Calculations on magnesium gold antimonide (MgAu₅Sb) (P4/mmm, No. 123) with r2SCAN meta-GGA yield a nearest-neighbour Au–Au distance of 2.89 Å, a dNN(Mg–Au) of 2.89 Å and a dNN(Au–Sb) of 2.90 Å. Calculations on rubidium potassium rhodium fluoride (RbK₂Rh₃F₁₂) (R3̄m, No. 166) with r2SCAN meta-GGA yield a dNN(Rh–F) of 1.96 Å, a dNN(K–F) of 2.56 Å and a dNN(Rb–F) of 2.76 Å. With r2SCAN meta-GGA, we obtain for SrIn7Sn4 (P-1) a dNN(In–Sn) of 2.95 Å, a nearest-neighbour In–In distance of 2.96 Å and a dNN(Sr–Sn) of 3.46 Å. With r2SCAN meta-GGA, we obtain for titanium vanadium boride (TiV₂B₂) (P4/mbm, No. 127) a nearest-neighbour B–B distance of 1.78 Å, a dNN(V–B) of 2.28 Å and a dNN(Ti–B) of 2.38 Å. With r2SCAN meta-GGA, we obtain for Zr₄SiC₂As (P6̄m2, No. 187) a dNN(Zr–C) of 2.34 Å, a dNN(Zr–As) of 2.74 Å and a dNN(Zr–Si) of 2.85 Å. With r2SCAN meta-GGA, we obtain for the Ba-Au-Zn-In compound Ba₃Au₄Zn₂In₂ (P3̄m1, No. 164) a dNN(Au–Zn) of 2.71 Å, a dNN(Au–In) of 2.78 Å and a dNN(Ba–Au) of 3.40 Å. With r2SCAN meta-GGA, we obtain for K2Li12Te7 (P-3) a dNN(Li–Te) of 2.72 Å and a dNN(K–Te) of 3.57 Å. Calculations on AmGeO (R3̄m, No. 166) with r2SCAN meta-GGA yield a dNN(Am–O) of 2.34 Å and a nearest-neighbour Ge–Ge distance of 2.46 Å. Calculations on copper phosphide (Cu₃P) (P3̄m1, No. 164) with r2SCAN meta-GGA yield a dNN(Cu–P) of 2.30 Å. With r2SCAN meta-GGA, we obtain for Pd3CuAg2 (P-3m1) a dNN(Pd–Cu) of 2.60 Å, a nearest-neighbour Ag–Ag distance of 2.79 Å and a nearest-neighbour Pd–Pd distance of 2.79 Å. Calculations on the Nb-Ni-Rh-Al compound NbNi₈RhAl₂ (P4/mmm, No. 123) with r2SCAN meta-GGA yield a dNN(Ni–Al) of 2.48 Å, a nearest-neighbour Ni–Ni distance of 2.48 Å and a dNN(Nb–Rh) of 2.56 Å. With r2SCAN meta-GGA, we obtain for Sc3AuGa2 (P4/mmm) a dNN(Sc–Ga) of 2.90 Å and a dNN(Sc–Au) of 2.92 Å. Calculations on Rb₂SCl₄ (I4/mmm, No. 139) with r2SCAN+rVV10 yield a dNN(S–Cl) of 2.37 Å and a dNN(Rb–Cl) of 3.32 Å. Calculations on C₁₀H₆CoN₆NaO₈ (P1̄, No. 2) with r2SCAN+rVV10 yield a dNN(C–H) of 1.08 Å, a dNN(O–N) of 1.22 Å, a dNN(C–O) of 1.23 Å, a dNN(C–N) of 1.33 Å, a dNN(Co–O) of 1.88 Å and a dNN(Na–O) of 2.33 Å. With r2SCAN+rVV10, we obtain for NpSeBr₉ (P2₁/m, No. 11) a dNN(Se–Br) of 2.35 Å and a dNN(Np–Br) of 2.63 Å. Calculations on the Zr-Ag compound Zr₄Ag₅ (I4/mmm, No. 139) with r2SCAN meta-GGA yield a dNN(Zr–Ag) of 2.92 Å. Calculations on Ba₄SbIBr₂ (P2/m, No. 10) with r2SCAN+rVV10 yield a dNN(Ba–Br) of 3.32 Å, a dNN(Ba–Sb) of 3.36 Å and a dNN(Ba–I) of 3.47 Å. Calculations on lanthanum iron palladium germanide (La₂FePdGe₄) (Amm2, No. 38) with r2SCAN meta-GGA yield a dNN(Fe–Ge) of 2.39 Å, a dNN(Pd–Ge) of 2.47 Å and a dNN(La–Ge) of 3.22 Å. Calculations on Rb4CuAuP2 (C2/m) with r2SCAN+rVV10 yield a dNN(Cu–P) of 2.23 Å, a dNN(Au–P) of 2.40 Å and a dNN(Rb–P) of 3.45 Å. With r2SCAN meta-GGA, we obtain for thorium tantalum oxide (ThTa₂O₇) (C2/m, No. 12) a dNN(Ta–O) of 1.91 Å and a dNN(Th–O) of 2.39 Å. With r2SCAN+rVV10, we obtain for mercury indium chloride (HgIn₂Cl₂) (P2₁/m, No. 11) a dNN(In–Cl) of 2.84 Å and a nearest-neighbour Hg–Hg distance of 2.98 Å. With r2SCAN meta-GGA, we obtain for La3Ge3Si2 (Cmcm) a dNN(Ge–Si) of 2.51 Å, a dNN(La–Ge) of 3.09 Å and a dNN(La–Si) of 3.09 Å. Calculations on C12H14CuO7P2 (C2/c) with r2SCAN+rVV10 yield a dNN(H–O) of 0.99 Å, a dNN(H–C) of 1.08 Å, a nearest-neighbour C–C distance of 1.39 Å, a dNN(P–O) of 1.52 Å and a dNN(Cu–O) of 1.91 Å. Calculations on La₆In₂CN (Fm3̄m, No. 225) with r2SCAN meta-GGA yield a dNN(La–N) of 2.59 Å, a dNN(La–C) of 2.61 Å and a dNN(La–In) of 3.68 Å. Calculations on the Y-Pt-Ag compound YPtAg (P1̄, No. 2) with r2SCAN meta-GGA yield a nearest-neighbour Pt–Pt distance of 2.72 Å, a dNN(Y–Pt) of 2.79 Å and a nearest-neighbour Ag–Ag distance of 2.84 Å. With r2SCAN+rVV10, we obtain for rubidium manganese neptunium sulfide (RbMnNpS₄) (P2₁/m, No. 11) a dNN(Mn–S) of 2.22 Å, a dNN(Np–S) of 2.72 Å and a dNN(Rb–S) of 3.26 Å. Calculations on cerium nickel phosphide (CeNiP) (P6₃/mmc, No. 194) with r2SCAN meta-GGA yield a dNN(Ni–P) of 2.28 Å, a dNN(Ce–P) of 3.02 Å and a dNN(Ce–Ni) of 3.03 Å. Calculations on Cu8Zn2Al (C2/m) with r2SCAN meta-GGA yield a dNN(Cu–Zn) of 2.52 Å, a nearest-neighbour Cu–Cu distance of 2.54 Å and a dNN(Cu–Al) of 2.55 Å. With r2SCAN+U+rVV10, we obtain for FeSn₂O₂Cl₂ (C2/m, No. 12) a dNN(Fe–O) of 2.02 Å, a dNN(Sn–O) of 2.20 Å and a dNN(Fe–Cl) of 2.54 Å. With r2SCAN+rVV10, we obtain for rubidium strontium lead sulfide (Rb₂SrPb₂S₄) (C2/m, No. 12) a dNN(Pb–S) of 2.61 Å, a dNN(Sr–S) of 2.98 Å and a dNN(Rb–S) of 3.28 Å. Calculations on Cr3Fe (P2/m) with r2SCAN meta-GGA yield a nearest-neighbour Cr–Cr distance of 2.48 Å and a nearest-neighbour Fe–Fe distance of 2.51 Å. Calculations on RbHg₂Se₂I (Cmcm, No. 63) with r2SCAN+rVV10 yield a dNN(Hg–Se) of 2.48 Å, a dNN(Rb–Se) of 3.37 Å and a dNN(Rb–I) of 3.60 Å.